DFT results

Calculations on CsBaAs in P4/nmm (in the unit cell of CsBaP) with r2SCAN0 yield a theoretical band-gap energy of 2.23 eV.

With TASK, we obtain for LiScBr$_{4}$ in P2/m a theoretical band-gap energy of 3.38 eV.

With HSE, we obtain for Sr2CdO2ClBr in I4mm (on the lattice of Sr2ZnO2ClBr) a theoretical band-gap energy of 1.93 eV.

Calculations on TaSn$_{3}$S$_{5}$TeSe$_{2}$ in Pm with rVV10 yield a theoretical band-gap energy of 0.00 eV.

Calculations on NaS in P-1 with HSE yield a theoretical band-gap energy of 2.78 eV.

Calculations on Mo$_{2}$Pd$_{5}$Ir in Amm2 with LDA (VWN) yield a theoretical band-gap energy of 0.00 eV.

Calculations on AgZn5 in P-62m with HISS yield a theoretical band-gap energy of 0.00 eV.

Calculations on Nb3Pt2 in I4/mmm with HSE yield a theoretical band-gap energy of 0.00 eV.

With r2SCAN+rVV10, we obtain for CsRb3Cu2O4 in Amm2 (remark: doubtful: the gap is so narrow that the bands may be crossed or inverted) a theoretical band-gap energy of 0.08 eV.

Calculations on CdZn$_{2}$SeTe$_{2}$ in I-4m2 with LAK yield a theoretical band-gap energy of 1.58 eV.

With TPSSh, we obtain for SrSiO$_{3}$ in Pm-3m (at a pressure of 10 GPa) a theoretical band-gap energy of 4.79 eV.

Calculations on spinel TiS$_{2}$ with TASK (remark: doubtful: so small a gap may close between the k-points) yield a theoretical band-gap energy of 0.10 eV. Experiment gives TiS2 (C6, P-3m1) an optical gap of 0.7 eV (298 K, Ti1+xS2, x near 0).

Calculations on wurtzite BAs (at a pressure of 12 GPa) with DD-RSH-CAM yield a theoretical band-gap energy of 1.72 eV. In experiments on BAs (cubic, F-43m) at ambient pressure, the band gap is 1.81 eV.

With HSE, we obtain for Zn$_{2}$Hg$_{2}$SeS$_{3}$ in P1 a theoretical band-gap energy of 1.58 eV.

With GW (G0W0 from r2SCAN), we obtain for wurtzite MgSe in P6$_{3}$mc ((10-10) biaxial strain, ε = -2.4%) a theoretical band-gap energy of 4.50 eV. Experimentally, unstrained MgSe (zinc blende, F-43m) has a band gap of 4.05 eV (300 K).

Calculations on In2Se in P-3m1 (-1.5% biaxial strain in the (11-20) plane, other dimensions held) with HSEsol yield a theoretical band-gap energy of 0.00 eV.